First-principles data

Task: estimate the HSE06 on r2SCAN geometries result for an O atom (bonded to 3 In at 2.09 to 2.18 Å) in amorphous InGaZnO4 (defect-free, quenched sample 8) (remark: such values missed their lab check; a learned potential made the glass).
Answer: ¹⁷O NMR quadrupolar coupling parameter C_Q 5.35 MHz